According to r2SCAN+rVV10//rev-vdW-DF2, HI adsorbed on Ru(0001) already carrying 7.9 Cl adatoms per square nanometre (surface cell area 1.02 nm²) (remark: the same calculation in rev-vdW-DF2 missed its lab check on clean surfaces; an adsorbed state may be short-lived; it binds differently on the clean surface) has a coverage-induced change in adsorption energy from the clean surface (positive if weaker) of 0.68 eV.

At the RPBE//rev-vdW-DF2 level, Zn(C2H5)2 adsorbed on Mo(110) already carrying 8.0 Cl adatoms per square nanometre (surface cell area 1.12 nm²) (remark: the same calculation in rev-vdW-DF2 missed its lab check on clean surfaces; the layer rearranges into a higher form than its reference, and a lower one may exist; an adsorbed state may be short-lived; it may split as it lands) shows a coverage-induced change in adsorption energy from the clean surface (positive if weaker) of 1.85 eV.

At the RPBE//rev-vdW-DF2 level, an Al(CH3)3 surface species on the mixed Al–Ni termination of NiAl(110) with cyclopentadienyl (Cp) preadsorbed at an areal density of 1.8 nm⁻² (surface cell area 1.64 nm²) (remark: the same calculation in rev-vdW-DF2 missed its lab check on clean surfaces; the clean surface's cell may differ in width) shows a coverage-induced change in adsorption energy from the clean surface (positive if weaker) of -0.15 eV.

According to RPBE//rev-vdW-DF2, Al(CH3)3 on Rh(111) with 7.0 preadsorbed CH3 per nm² (surface cell area 1.01 nm²) (remark: the same calculation in rev-vdW-DF2 missed its lab check on clean surfaces; it binds differently on the clean surface) has a coverage-induced change in adsorption energy from the clean surface (positive if weaker) of 0.98 eV.

According to r2SCAN+rVV10//rev-vdW-DF2, atomic O adsorbed on Ir(211) precovered with 7.7 O per nm² (1.82 nm² cell) (remark: the same calculation in rev-vdW-DF2 missed its lab check on clean surfaces; the clean surface's cell may differ in width) has a coverage-induced change in adsorption energy from the clean surface (positive if weaker) of 1.31 eV.